First-principles data

Formula & Symmetry & System & Functional & Remark & Calculated energy band gap [eV] & expt. \\
\hline
Ba2GaAl & R3m & +4.5% biaxial strain in the (0001) plane & mBEEF & - & 0.0 & - \\
O & P4$_{2}$/mnm & - & r²SCAN+D3(BJ) & doubtful: two programs disagree under rVV10 & 2.1 & - \\
alpha-quartz GeO2 & P3121 & - & B1WC & - & 5.3 & band gap 6.6 eV (hexagonal, quartz type) \\
CaPb$_{2}$SnTe$_{4}$ & P4/mmm & on the lattice of SrPb2SnTe4 & DD-RSH-CAM & - & 0.9 & - \\
C$_{2}$Co$_{4}$CuFeSc$_{2}$ & I4/mmm & at 4 GPa & HSE06 & - & 0.0 & - \\
ordered Ta$_{2}$W$_{0.5}$Mo$_{0.5}$Ag & Amm2 & on the lattice of Ta4WMoRu2 & HSE06 & - & 0.0 & - \\
C$_{2}$Si$_{2}$TiW$_{3}$ & P3m1 & - & MS0 & - & 0.0 & - \\
Ba$_{2}$O$_{6}$SbTl & I4/m & - & HSE06 & - & 1.6 & - \\
half-Heusler RhSbTi & - & - & vdW-DF & - & 0.7 & - \\
In$_{2}$S$_{3}$ & Pbcn & - & SCAN+rVV10 & - & 0.9 & In2S3 (β, I41/amd): band gap 2.0 eV \\
Ga$_{3}$O$_{7}$P & R3m & on the lattice of Al3PO7 & LDA & - & 4.3 & - \\
LiCuS & F-43m & - & HSE06 & - & 2.3 & LiCuS (phase not stated): optical gap 2.0 eV (indirect transition assumed, sputtered film, optical transmission and reflection) \\
LiIrS2 & P-3m1 & - & TPSSh & - & 1.9 & - \\
KLuO$_{2}$ & P6$_{3}$/mmc & - & HSE06 & - & 5.3 & - \\
BaCrO$_{6}$SrTa & F$\bar{4}$3m & - & Hartree-Fock & not the ground state; doubtful: the step to a band edge, which was taken from another method's bands, may not hold here & 13.3 & - \\
Al$_{2}$NP & P3m1 & - & HSE06 & - & 0.7 & - \\
O$_{4}$PdS & C2/c & - & HSE06 & - & 3.2 & - \\
Al$_{2}$S$_{4}$Sr & I422 & - & PBEsol & - & 3.7 & - \\
ordered Si$_{0.5}$Sn$_{0.5}$ & Pmma & - & HSE06 & - & 0.3 & - \\
NSnYZn$_{2}$ & P4/mmm & - & PBEsol & - & 0.0 & - \\
Al$_{4}$CdP$_{4}$Te & R3m & on the lattice of CdAl4P4Se & HSE12 & - & 1.0 & - \\
O$_{4}$ScTa & C2/c & - & sX-LDA & - & 5.1 & - \\
ordered Mg$_{0.5}$Cd$_{0.5}$Se$_{0.5}$Te$_{0.5}$ & R3m & - & HSE12 & - & 2.1 & - \\
ordered Hf$_{0.25}$Zr$_{0.5}$Ti$_{0.25}$O$_{2}$ & I$\bar{4}$2m & +1% biaxial strain in the (001) plane & HSEsol & - & 5.2 & - \\